Computed values

The reaction Si3H8(g) → Si3H7* + H* (dissociative adsorption) at the two atoms of one dimer (bare Si and bare Si) on clean Si(001)-2×1 (2.36 nm² cell) was studied in transition-state theory on HSE06-D3(BJ)//r2SCAN+rVV10 (remark: r2SCAN+rVV10 missed its lab check on barriers; a lower path may exist), where its lg(k/s⁻¹), adsorbed state → TS, at 1000 °C equals 10.8. The reaction SiH3CH3(g) → SiH2CH3* + H* (dissociative adsorption) at the two atoms of one dimer (bare Ge and bare Ge) on 2×1-reconstructed Si(001), otherwise H-terminated (periodic surface cell, 2.36 nm²) was studied in transition-state theory on HSE06-D3(BJ)//r2SCAN+rVV10 (remark: r2SCAN+rVV10 missed its lab check on barriers), where its lg(k/s⁻¹), adsorbed state → TS, at 800 °C equals 9.6 and its lg(k/s⁻¹), adsorbed state → TS, at 1000 °C equals 10.0. Within transition-state theory on HSE06-D3(BJ)//r2SCAN+rVV10, the reaction O-H* + HfCl4 → O-HfCl3* + HCl (first ligand exchange) on non-crystalline Al2O3 with 7.2 surface OH per nm² (periodic surface cell, 1.11 nm²) (remark: r2SCAN+rVV10 missed its lab check on barriers; one patch of a glass that a learned potential made; other bonds change too; the products lie above the transition state; the saddle may be that of another motion) is found to have a lg(k/s⁻¹), adsorbed state → TS, at 100 °C of 4.5, a lg(k/s⁻¹), adsorbed state → TS, at 200 °C of 6.6, a lg(k/s⁻¹), adsorbed state → TS, at 300 °C of 8.1 and a lg(k/s⁻¹), adsorbed state → TS, at 400 °C of 9.1. Within transition-state theory on r2SCAN+rVV10, the reaction GeH2* → Ge* + H2(g) (elimination from an adsorbed fragment; the group's H leaves with one of its own H atoms) bridging the two atoms of one dimer (Ge and Ge) on Ge(001) 2×1 surface without co-adsorbates (periodic surface cell, 2.56 nm²) (remark: not checked against measurements; the surface rearranged as it relaxed) is found to have a log10 of the rate coefficient for crossing the barrier, in s⁻¹, at 300 °C of 4.0, a log10 of the rate coefficient for crossing the barrier, in s⁻¹, at 400 °C of 5.4 and a log10 of the rate coefficient for crossing the barrier, in s⁻¹, at 500 °C of 6.4.